Simulation summary

r2SCAN gives rhombohedral PaTe (01$\bar{1}$2) (R$\bar{3}$m) a surface energy of 0.6 J/m².

r2SCAN predicts that cubic TiFeOsSi (311) (F$\bar{4}$3m) (without spin polarization) (remark: may be polar) has a surface energy of 3.3 J/m².

r²SCAN+rVV10 predicts that the (100) surface of tetragonal CsN3 (I4/mcm) has a surface energy of 0.2 J/m².

r2SCAN gives tetragonal Ag$_3$Te$_2$ (103) (P4/nmm) a surface energy of 0.2 J/m².

PBE predicts that rhombohedral CsLiZr$_2$S$_4$ (0001) (R$\bar{3}$m) (terminated at a different atomic plane) has a surface energy of 0.7 J/m².

r²SCAN+rVV10 predicts that trigonal BaMgSbH (02$\bar{2}$1) (P3m1) (remark: may be polar) has a surface energy of 0.7 J/m².

r2SCAN gives sodalite-type Mg$_4$P$_6$N$_{12}$S (110) (remark: may be polar) a surface energy of 2.2 J/m².

r2SCAN gives the (211) surface of Sm2Hf2O7 (Fd-3m) a surface energy of 1.9 J/m².

r2SCAN predicts that monoclinic NaPa$_9$ (001) (C2/m) has a surface energy of 0.3 J/m².

PBE predicts that the (01-15) surface of HgInAsSe (R3m) has a surface energy of 0.3 J/m².

r2SCAN predicts that monoclinic GaAl$_3$O$_6$ (100) (Cm) has a surface energy of 0.8 J/m².

PBE predicts that tetragonal LaCe (110) (P4/nmm) has a surface energy of 0.8 J/m².

r²SCAN+rVV10 predicts that the (103) surface of LuPt2Si2 (I4/mmm) has a surface energy of 1.4 J/m².

r2SCAN predicts that the (11-20) surface of KIr3B2 (P6/mmm) has a surface energy of 1.7 J/m².

r2SCAN predicts that orthorhombic NbIrGe (101) (Pnma) has a surface energy of 2.2 J/m².

r²SCAN+rVV10 gives cubic Ca$_3$Ir$_4$Ge$_4$ (110) (I$\bar{4}$3m) (terminated at a different atomic plane) a surface energy of 1.6 J/m².